Simulation summary

We ran optB88-vdW on the neutral H interstitial (H<sub>i</sub>) in rhombohedral KNa<sub>2</sub>YI<sub>6</sub> (R3, #146) (30-atom cell, from the pure elements) (remark: doubtful: it includes the strain energy of another functional's geometry) and found that its defect formation energy is 1.8 eV. We ran DFT-LDA on a neutral B interstitial in Ta2WSe4Te2 (P3m1) (36-atom cell, from the pure elements) (remark: doubtful: it includes the strain energy of another functional's geometry) and found that its defect formation energy is 0.9 eV. When a neutral Ga antisite on the Mg site (Ga<sub>Mg</sub>) in hexagonal MgV<sub>4</sub>GaC<sub>2</sub> (P-6m2, #187) (32-atom cell, from the pure elements) is calculated with HSE (remark: doubtful: it includes the strain energy of another functional's geometry), the defect formation energy is -1.3 eV. We ran r²SCAN+SOC on a neutral N antisite on the C site (N<sub>C</sub>) in monoclinic Hf<sub>2</sub>Nb<sub>2</sub>CN<sub>3</sub> (P2/m, #10) (32-atom cell, from the pure elements) (remark: doubtful: it includes the strain energy of another functional's geometry) and found that its defect formation energy is -1.7 eV. When a neutral vacant Sn site (Va<sub>Sn</sub>) (site 1 of 3) in tetragonal Ca<sub>2</sub>IrSn<sub>8</sub> (P4/mmm, #123) (33-atom cell, from the pure elements) is calculated with GGA-PBEsol, the defect formation energy is 1.0 eV. When a neutral Hf vacancy in Ba3ScHf2O9 (P-3m1) (30-atom cell, from the pure elements) is calculated with r²SCAN, the defect formation energy is 19.1 eV. We ran PET-OMat-S (machine-learned potential) on a neutral Cl interstitial in KTcCl3 (Cc) (40-atom cell, from the pure elements) and found that its defect formation energy is -1.4 eV. When a neutral Tl interstitial in Tl3CoCl5 (I4/mcm) (36-atom cell, from the pure elements) is calculated with r²SCAN, the defect formation energy is 0.9 eV. When a neutral Zn antisite on the Sn site (Zn<sub>Sn</sub>) in trigonal ordered Ba<sub>0.5</sub>Sr<sub>0.5</sub>ZnSi<sub>0.5</sub>Sn<sub>0.5</sub> (P3m1, #156) (24-atom cell, from the pure elements) is calculated with r²SCAN, the defect formation energy is 1.4 eV. We ran r²SCAN on a neutral O vacancy (site 1 of 4) in MnVP2O8F2 (P-1) (28-atom cell, from the pure elements) and found that its defect formation energy is 2.5 eV. We ran optB88-vdW on a neutral C antisite on the Si site (C<sub>Si</sub>) (site 1 of 2) in hexagonal MoSi<sub>2</sub>C<sub>3</sub> (P6<sub>3</sub>mc, #186) (48-atom cell, from the pure elements) (remark: doubtful: it includes the strain energy of another functional's geometry) and found that its defect formation energy is 3.5 eV. We ran PET-MAD-S 1.6 (machine-learned potential) on a neutral vacant vanadium site (Va<sub>V</sub>) in monoclinic ordered Hf<sub>0.5</sub>Ti<sub>0.5</sub>V<sub>4</sub>Si<sub>3</sub> (C2, #5) (32-atom cell, from the pure elements) and found that its defect formation energy is 2.9 eV. We ran HSE on a neutral O interstitial in LaMnSbO6 (P312) (27-atom cell, from the pure elements) (remark: doubtful: it includes the strain energy of another functional's geometry) and found that its defect formation energy is 1.7 eV. We ran r²SCAN on a neutral Sn antisite on the Ca site (Sn<sub>Ca</sub>) (site 1 of 2) in rhombohedral Ca<sub>2</sub>SnBiO<sub>6</sub> (R3, #146) (30-atom cell, from the pure elements) and found that its defect formation energy is 1.5 eV. When a neutral vacant Sc site (Va<sub>Sc</sub>) in hexagonal Sc<sub>3</sub>Ir<sub>2</sub>CoSn<sub>3</sub> (P-62m, #189) (27-atom cell, from the pure elements) is calculated with GGA-PBEsol, the defect formation energy is 3.7 eV. When a neutral vacant N site (Va<sub>N</sub>) in monoclinic Zr<sub>8</sub>N<sub>2</sub>O (C2/m, #12) (33-atom cell, from the pure elements) is calculated with r²SCAN, the defect formation energy is 4.5 eV. We ran TPSS on the neutral He interstitial (He<sub>i</sub>) in rhombohedral Ca<sub>2</sub>SbAt (R-3m, #166) (28-atom cell, from the pure elements) (remark: doubtful: it includes the strain energy of another functional's geometry) and found that its defect formation energy is 0.6 eV. When a neutral vacant Hf site (Va<sub>Hf</sub>) (site 2 of 2) in monoclinic Hf<sub>4</sub>Nb<sub>2</sub>C<sub>3</sub>N<sub>3</sub> (P2/m, #10) (24-atom cell, from the pure elements) is calculated with DFT-LDA (remark: doubtful: it includes the strain energy of another functional's geometry), the defect formation energy is 5.9 eV. We ran optPBE-vdW on a neutral vacant Ca site (Va<sub>Ca</sub>) (next to 2 Ba, 4 Ca and 6 Sr) in monoclinic Ba<sub>2</sub>Sr<sub>3</sub>Ca<sub>4</sub> (C2/m, #12) (36-atom cell, from the pure elements) (remark: doubtful: it includes the strain energy of another functional's geometry) and found that its defect formation energy is 0.9 eV. When a neutral vacant Nb site (Va<sub>Nb</sub>) in tetragonal Sr<sub>2</sub>NbO<sub>4</sub> (I4/mmm, #139) (35-atom cell, from the pure elements) is calculated with r²SCAN, the defect formation energy is 0.6 eV. We ran MACE-MPA-0 (machine-learned potential) on neutral interstitial Cs (Cs<sub>i</sub>) in trigonal CsPdO<sub>6</sub>I (P312, #149) (27-atom cell, from the pure elements) and found that its defect formation energy is -2.9 eV. We ran HSE on a neutral P antisite on the W site (P<sub>W</sub>) in monoclinic WP<sub>2</sub> (C2/m, #12) (36-atom cell, P-rich) (remark: doubtful: it includes the strain energy of another functional's geometry) and found that its defect formation energy is 2.1 eV. We ran r²SCAN+SOC on the neutral H interstitial (H<sub>i</sub>) in trigonal SrLaAg<sub>2</sub>Ge<sub>2</sub> (P-3m1, #164) (24-atom cell, from the pure elements) (remark: doubtful: it includes the strain energy of another functional's geometry) and found that its defect formation energy is -0.3 eV. We ran PET-OMAD-S (machine-learned potential) on neutral interstitial Al (Al<sub>i</sub>) in cubic La<sub>5</sub>Ru<sub>3</sub>Al<sub>2</sub> (I2<sub>1</sub>3, #199) (40-atom cell, from the pure elements) and found that its defect formation energy is 1.5 eV.